{"formula": "GeP", "case": "ultrathin sheet", "xc": "PBEsol", "remark": "without LO-TO splitting", "top optical phonon [cm-1]": 369}
{"formula": "GePb2", "sg": "I-4m2", "xc": "PBE", "remark": "without LO-TO splitting", "top optical phonon [cm-1]": 166}
{"formula": "ordered AlAs₀.₅Sb₀.₅", "sg": "P4̄m2, tetragonal", "xc": "PBEsol", "remark": "without LO-TO splitting", "top optical phonon [cm-1]": 356}
{"formula": "Ta₂TiCrO₈", "sg": "Imm2, orthorhombic", "xc": "PET-OMat-S (machine-learned potential)", "remark": "without LO-TO splitting", "top optical phonon [cm-1]": 774}
{"formula": "sinoite (Si₂N₂O)", "xc": "PBEsol", "remark": "without LO-TO splitting", "top optical phonon [cm-1]": 1056}
{"formula": "MgZn", "sg": "Pm-3m", "case": "at 7.5 GPa", "xc": "PBEsol", "remark": "without LO-TO splitting", "top optical phonon [cm-1]": 253}
{"formula": "Al2TeSe", "sg": "R3m", "xc": "LDA", "remark": "without LO-TO splitting", "top optical phonon [cm-1]": 446}
{"formula": "ordered AlAs₀.₂₅Sb₀.₇₅", "sg": "R3m, rhombohedral", "case": "+2% (0001) biaxial strain", "xc": "PET-OMat-S+D3(BJ) (machine-learned potential)", "remark": "without LO-TO splitting", "top optical phonon [cm-1]": 355}
{"formula": "ordered Ga₀.₅Al₀.₅N", "sg": "P3m1, trigonal", "case": "+1.5% equibiaxial strain in (112̄0), other strain components zero", "xc": "PBE", "remark": "without LO-TO splitting", "top optical phonon [cm-1]": 656}
{"formula": "ordered Cd₀.₅Hg₀.₅Te", "sg": "P4̄m2, tetragonal", "xc": "CHGNet 0.3.0 (machine-learned potential)", "remark": "without LO-TO splitting", "top optical phonon [cm-1]": 127}
{"formula": "PbSi₃C₂Ge₂", "sg": "Cm, monoclinic", "xc": "PET-MAD-S 1.6 (machine-learned potential)", "remark": "without LO-TO splitting", "top optical phonon [cm-1]": 888}
{"formula": "InGaAlP₃", "sg": "Imm2, orthorhombic", "case": "+2% (001) biaxial strain", "xc": "PBE", "remark": "without LO-TO splitting", "top optical phonon [cm-1]": 401}